LN-type ZnTiO3, Cd substitutional on Ti, 1 out of 8 by r2SCAN -> net spin moment of the cell 2 μB, largest spin moment on one atom 0.301 μB
ordered BaS0.25Se0.75 (space group Pmmm) by PET-MAD-S 1.6 (machine-learned potential) -> energy of formation -2.43 eV per atom
wurtzite-kesterite Cu2ZnSiS4, Ag substitutional on Zn, 1 out of 4 by HSE06 -> calculated widest gap near the Fermi level 2.887 eV, calculated gap between filled and empty levels 0.000 eV [expt.: undoped Cu2ZnSiS4 (orthorhombic, wurtzite-derived, Pmn21): band gap = 2.94 eV]
Pd1 Si1 Zr1 (space group Pnma), Hf substitutional on Zr, 1 out of 8 by HSE06 -> substitution energy 0.21 eV
Pd1 Rh1, (11-20) thin film, around 10 angstroms thick, outermost palladium swapped out for lithium by r2SCAN -> density of states within about 0.2 eV of the Fermi level 1.476 states/eV per atom
6H-BaFeO3, Ta substitutional on Fe (site 2 of 2), 1 out of 6 by PBEsol -> density of states within about 0.4 eV of the Fermi level 0.231 states/eV per atom, spin polarisation near the Fermi level -70.01 %, net spin moment of the cell 17 μB, largest spin moment on one atom 3.552 μB
Ru6 Sc5 Zr1 (space group Immm) by PBEsol -> energy of formation -0.54 eV per atom
C3 Ge2 N3 Zr8 (space group P-3m1), neutral C on the N site (site 2 of 2), 48-atom supercell, elemental reference states by PBEsol -> defect formation energy 1.51 eV